Computed values

Calculations on a substrate-free Hf0.5Zr0.5O2 film with a thickness of 16 cation layers, cut parallel to the (110) plane of the polar Pca21 crystal (polar axis c, Hf and Zr in alternate planes, bare) with r2SCAN on r2SCAN+rVV10 geometries (remark: not checked against measurements) yield a γ_surf (mean of both faces) of 1.72 J/m², a total energy relative to the bulk m-phase (P21/c) of 302.6 meV per cation, a parent bulk phase energy with the monoclinic (P21/c) bulk set to zero of 55.3 meV per cation and an absolute vacuum-level difference between the two surfaces of 0.01 eV.
Calculations on a freestanding (100)-oriented antipolar Pbca ZrO2 thin film with a thickness of 6 cation layers (indexed on a 10.1 × 5.3 × 5.1 Å cell, 2×1 cell, bare) with one-shot HSE06 on r2SCAN+rVV10 orbitals and geometries (remark: not checked against measurements) yield a γ_surf (mean of both faces) of 1.62 J/m², a total energy relative to the bulk m-phase (P21/c) of 506.7 meV per cation and a parent bulk phase energy with the monoclinic (P21/c) bulk set to zero of 54.5 meV per cation.